Compound & Space group & Method & Bulk modulus [GPa] \\
\hline
AsGeSi & C2/m, no. 12 & r2SCAN+rVV10 & 43 \\
Ag3Al2Cd & P-6m2, no. 187 & r²SCAN & 98 \\
Mg31O40RuZn8 & Cmmm, no. 65 & r²SCAN & 174 \\
AgCl4Ga & P2_1/c, no. 14 & r2SCAN+rVV10 & 16 \\
ZnAlON & Pmn21 & r²SCAN & 166 \\
CuLa2N2O2Sr2 & I4/mmm, no. 139 & r²SCAN & 106 \\
CaLu2O4 & Cmcm, no. 63 & r²SCAN & 143 \\
Al4CRbScSe5Te & Cm, no. 8 & r²SCAN & 67 \\
ScNi3 & P-4m2 & r²SCAN & 164 \\
CsS3Se3 & P-1, no. 2 & r2SCAN+rVV10 & 12 \\
Ti11IrO24 & P2 & r2SCAN+U & 235 \\
Cu9Ga2IrPt4 & Cmmm, no. 65 & r2SCAN+rVV10 & 205 \\